Computed values

CsSeCN [Pnma]
functional: r2SCAN, of the electrons alone, at long wavelengths
linear birefringence: 0.166
optical index n: 1.719